First-principles data

Formula; Space group; Method; Remark; Result
Cu1 Ge1 La3 S7; P6_3, #173; DFT-r2SCAN; signs depend on the cell's orientation; "Pockels coefficient (r33) -0.71 pm/V; Pockels coefficient (r51) -0.51 pm/V; Pockels coefficient (r13) -0.30 pm/V; Pockels coefficient (r41) 0.20 pm/V"
RhPd4Zn5; P4/mmm; DFT-r2SCAN; -; "electron phonon coupling lambda 0.20; three lowest branches share of lambda 36 %; superconducting temperature 0.00 K; superconducting temperature anisotropic 0.00 K; Sommerfeld coefficient with phonon enhancement 7.2 mJ/(K² mol of formula units); states of both spins at Fermi level 0.25 per eV per atom"
Cd3ZnTe4; P-43m; r2SCAN+rVV10 and r2SCAN; -; mean longitudinal polar phonon 21 meV
P6 Sn2 Sr5; Pbam, #55; r2SCAN+rVV10; -; "percent change of axes for 1 percent of volume (a) 0.34; percent change of axes for 1 percent of volume (b) 0.34; percent change of axes for 1 percent of volume (c) 0.32"